First-principles data

Formula & Space group & System & Functional & PBEsol minimum phonon frequency at M (imaginary frequencies shown as negative) [cm-1] \\
\hline
Ca3AuN & Pm-3m & at: M & PBEsol, harmonic & -32 \\